Simulation summary

compound & theory & remark & valence offset (film less substrate) [eV] & conduction offset (film less substrate) [eV] \\
\hline
orthorhombic Ca3SiO(100)/tetragonal Ga2AsP(100) [zincblende (110)] & r²SCAN+rVV10 with HSE06 band edges & - & 0.500 & -0.706 \\
orthorhombic BiTaO4(010)/M'-type GdTaO4(001) & r²SCAN+rVV10 with HSE06 band edges & 4f levels left out & 2.41 & 1.02 \\
trigonal BaMg2As2(0001)/wurtz-stannite Cu2MgSiSe4(010) & r²SCAN+rVV10 with HSE06 band edges & - & 0.821 & 0.278 \\
P63/mmc MnTe(0001) on Pnma BaCu2S2(101) & r²SCAN+rVV10 with HSE06 band edges & - & 0.926 & -0.0408 \\
cubic Rb2S(110)/B2 TlCl(110) & r²SCAN+rVV10 with HSE06 band edges & - & 0.445 & 1.14 \\
hexagonal WS2(0001)/orthorhombic Al4CO4(010) & r²SCAN+rVV10 with HSE06 band edges & - & 2.91 & -0.792 \\
monoclinic HfO2(11-1)/cubic SrTe(100) & r²SCAN+rVV10 with HSE06 band edges & - & -2.98 & 0.489 \\
trigonal Te(10-10)/orthorhombic Ag2BaSnSe4(001) & r²SCAN+rVV10 with HSE06 band edges & - & 0.0338 & -0.427 \\
cubic CsF(100)/cubic PbSe(100), lattice match 2 & r²SCAN+rVV10 with HSE06 band edges & - & -4.47 & 2.56 \\
P63/mmc MoSe2(0001) on Amm2 BaTiO3(100) & r²SCAN+rVV10 with HSE06 band edges & - & 1.70 & -0.411 \\
F-43m TiCoSb(100) on F-43m GaAs(100), fit 2 & r²SCAN+rVV10 with HSE06 band edges & - & -0.269 & -0.175 \\
orthorhombic SnS(100)/orthorhombic GeSe(100) & r²SCAN+rVV10 with HSE06 band edges & - & 0.176 & 0.0735 \\
cubic MgAl2O4(100)/tetragonal ZnGa2Se4(001), lattice match 2 & r²SCAN+rVV10 with HSE06 band edges & - & -3.55 & 1.29 \\
Pnma LaGaO3(100) on Pm-3m SrTiO3(110) & r²SCAN+rVV10 with HSE06 band edges & - & -0.287 & 1.88 \\
anti-K2NiF4-type Ca4Bi2O(001)/SiO2(001) [P4_12_12] & r²SCAN+rVV10 with HSE06 band edges & - & 4.93 & -1.70 \\
cubic AgBr(110)/monoclinic Ga2O3(100) & r²SCAN+rVV10 with HSE06 band edges & - & 2.36 & 0.139 \\
hexagonal BeO(10-10)/rhombohedral TlBiS2(10-14) & r²SCAN+rVV10 with HSE06 band edges & - & -3.58 & 5.62 \\
R-3m SrNiF6(10-10) on Cmcm CaPtO3(010) & r²SCAN+rVV10 with HSE06 band edges & - & -2.44 & -1.71 \\
cubic NaBr(110)/K2NiF4-type Ba2ZrS4(001) & r²SCAN+rVV10 with HSE06 band edges & - & -1.91 & 2.07 \\
cubic CdSe(110)/tetragonal Dy2O2Te(103) & r²SCAN+rVV10 with HSE06 band edges & 4f levels left out & -0.748 & -1.03 \\
orthorhombic RuAs2(101)/tetragonal LaOCl(001) & r²SCAN+rVV10 with HSE06 band edges & - & 3.11 & -1.49 \\
tetragonal NdOBr(001)/cubic SrZrO3(100) & r²SCAN+rVV10 with HSE06 band edges & 4f levels left out & -1.96 & -1.31 \\
I4/mcm TlInSe2(110) on P-3m1 SnSe2(0001) & r²SCAN+rVV10 with HSE06 band edges & - & 1.18 & 0.862 \\
hexagonal MnTe(10-10)/hexagonal PbI2(0001) [4H polytype] & r²SCAN+rVV10 with HSE06 band edges & - & 1.30 & 0.168 \\
Fdd2 Sr3As4(010) on P-4m2 Ga2AsP(100) [zincblende (110)] & r²SCAN+rVV10 with HSE06 band edges & - & 0.302 & -0.327 \\
P63mc GaN(0001)B on P63/mmc MoSe2(0001), fit 2 & r²SCAN+rVV10 with HSE06 band edges & - & -0.373 & 1.43 \\
P42/mnm MnF2(100) on R-3c Al2O3(01-12) & r²SCAN+rVV10 with HSE06 band edges & - & 1.82 & -1.56 \\
cubic Li2S(110)/orthorhombic LiC(101) & r²SCAN+rVV10 with HSE06 band edges & - & 1.33 & 1.01 \\
orthorhombic GeSe(100)/cubic Si(100), lattice match 3 & r²SCAN+rVV10 with HSE06 band edges & - & -0.163 & 0.0534 \\
P-4m2 CdZnTe2(100) [zincblende (110)] on P63/mmc MoSe2(0001) & r²SCAN+rVV10 with HSE06 band edges & - & 0.0329 & 0.161 \\
Pnma TlAgTe(100) on R-3 MgPdF6(01-12) & r²SCAN+rVV10 with HSE06 band edges & - & 3.60 & 0.241 \\
B1 KF(100)/cubic SrZrO3(100) & r²SCAN+rVV10 with HSE06 band edges & - & -4.35 & -0.803 \\